{"compound": "Mg2La2Sb2N", "space_group": "#139", "method": "LDA", "remark": "doubtful: it includes the strain energy of another functional's geometry", "formation enthalpy [eV atom⁻¹]": -1.06}
{"compound": "Ti8CdCu3 intermetallic", "space_group": "#12", "method": "GGA-PBEsol", "formation enthalpy [eV atom⁻¹]": -0.07}
{"compound": "Ti3MoSi4", "space_group": "Cmc21", "method": "BLYP", "remark": "doubtful: it includes the strain energy of another functional's geometry", "formation enthalpy [eV atom⁻¹]": -0.39}
{"compound": "Mg4Au3Ga", "space_group": "P4/mmm", "method": "GGA-PBEsol", "formation enthalpy [eV atom⁻¹]": -0.48}
{"compound": "GeSi2", "space_group": "#11", "method": "r2SCAN+rVV10", "formation enthalpy [eV atom⁻¹]": 0.01}
{"compound": "Sc6IrSb2 (scandium iridium antimonide)", "space_group": "#189", "method": "r2SCAN+SOC", "remark": "doubtful: it includes the strain energy of another functional's geometry", "formation enthalpy [eV atom⁻¹]": -0.90}
{"compound": "Fe3AlInSi3 (iron aluminum indium silicide)", "space_group": "#2", "method": "GGA-PBEsol", "formation enthalpy [eV atom⁻¹]": -0.40}
{"compound": "Sr2MgZnBi4", "space_group": "I-4m2", "method": "r2SCAN+SOC", "remark": "doubtful: it includes the strain energy of another functional's geometry", "formation enthalpy [eV atom⁻¹]": -0.61}
{"compound": "BaSr3Rh2H10", "space_group": "Pmm2", "method": "RPA@r2SCAN", "formation enthalpy [eV atom⁻¹]": -0.57}
{"compound": "Ti2CoNi3Al10 intermetallic", "space_group": "#38", "method": "GGA-PBEsol", "formation enthalpy [eV atom⁻¹]": -0.55}
{"compound": "Co3Cu4", "space_group": "R3m", "method": "r2SCAN+rVV10", "remark": "doubtful: it includes the strain energy of another functional's geometry", "formation enthalpy [eV atom⁻¹]": 0.07}
{"compound": "GaSi2GeC3N", "space_group": "Pm", "method": "HSE", "formation enthalpy [eV atom⁻¹]": -0.22}
{"compound": "Cr2Co3Ni3S8 (chromium cobalt nickel sulfide)", "space_group": "#22", "method": "r²SCAN", "remark": "doubtful", "formation enthalpy [eV atom⁻¹]": -0.57}
{"compound": "BaZnSeS", "space_group": "#10", "method": "HSE", "formation enthalpy [eV atom⁻¹]": -1.50}
{"compound": "La3Y5ScGa6", "space_group": "F222", "method": "GGA-PBEsol", "formation enthalpy [eV atom⁻¹]": -0.45}
{"compound": "ordered Cd0.8Hg0.2Se", "space_group": "#160", "method": "GGA-PBEsol", "formation enthalpy [eV atom⁻¹]": -0.49}
{"compound": "cobalt phosphoselenide (CoPSe)", "space_group": "#14", "method": "GGA-PBEsol", "formation enthalpy [eV atom⁻¹]": -0.57}
{"compound": "Ni3RuCo4Si3Ge", "space_group": "#6", "method": "HSE", "remark": "doubtful", "formation enthalpy [eV atom⁻¹]": -0.41}
{"compound": "Au12InSb3 (gold indium antimonide)", "space_group": "#42", "method": "r²SCAN", "formation enthalpy [eV atom⁻¹]": 0.04}
{"compound": "Ta2Nb3Fe intermetallic", "space_group": "#8", "method": "PET-OMat-S (machine-learned potential)", "formation enthalpy [eV atom⁻¹]": 0.01}
{"compound": "In4Te3S", "space_group": "Fmm2", "method": "LDA", "formation enthalpy [eV atom⁻¹]": -0.29}
{"compound": "Ti2HfIr2CoAlGa", "space_group": "I212121", "method": "GGA-PBEsol", "formation enthalpy [eV atom⁻¹]": -0.63}
{"compound": "HfZrTiNi intermetallic", "space_group": "#139", "method": "optB88-vdW", "remark": "doubtful: it includes the strain energy of another functional's geometry", "formation enthalpy [eV atom⁻¹]": -0.20}
{"compound": "FrCdI3 (francium cadmium iodide)", "space_group": "#12", "method": "PET-MAD-S 1.6 (machine-learned potential)", "formation enthalpy [eV atom⁻¹]": -1.29}
{"compound": "Ba3Mg2Cd2Au4", "space_group": "Imm2", "method": "LDA", "remark": "doubtful: it includes the strain energy of another functional's geometry", "formation enthalpy [eV atom⁻¹]": -0.54}
{"compound": "AgCdGaTe2Se", "space_group": "#9", "method": "r²SCAN", "formation enthalpy [eV atom⁻¹]": -0.46}
{"compound": "CoPd2PtSe6 (cobalt palladium platinum selenide)", "space_group": "#148", "method": "GGA-PBEsol", "formation enthalpy [eV atom⁻¹]": -0.27}
{"compound": "Zr3Ta3Si2Ge", "space_group": "#189", "method": "PET-OMAD-S (machine-learned potential)", "formation enthalpy [eV atom⁻¹]": -0.65}
{"compound": "Ca3MoO6 (calcium molybdenum oxide)", "space_group": "#148", "method": "r²SCAN", "formation enthalpy [eV atom⁻¹]": -2.98}
{"compound": "SrLaSi4 (strontium lanthanum silicide)", "space_group": "#119", "method": "MACE-MPA-0 (machine-learned potential)", "formation enthalpy [eV atom⁻¹]": -0.51}
{"compound": "CsZnAs (cesium zinc arsenide)", "space_group": "#12", "method": "r2SCAN+SOC", "remark": "doubtful: it includes the strain energy of another functional's geometry", "formation enthalpy [eV atom⁻¹]": -0.56}
{"compound": "Pt2Cu3", "space_group": "P4/mmm", "method": "HSE", "formation enthalpy [eV atom⁻¹]": -0.16}